Compound & Case & Method & Remark & Fermi level above the amorphous In2O3 VBM at which charge states 0 and -1 have equal formation energy [eV] & Conduction band minimum of amorphous In2O3 minus the (0/-1) charge transition level [eV] & Fermi level above the amorphous HfO2 VBM at which charge states 0 and -1 have equal formation energy [eV] & Conduction band minimum of amorphous HfO2 minus the (0/-1) charge transition level [eV] \\
\hline
interstitial hydrogen near the interface between amorphous HfO2 and the underlying amorphous In2O3 & d = 3.2 Å from interface 1 into a-In2O3, bonding: 1 O (q = +1), 1 In (q = -1) & HSE06 & one site in one model; a metastable level; includes a wider rearrangement of the stack; not converged with the cell's size; this method missed its lab check & 0.56 & 1.48 & 0.80 & 4.75 \\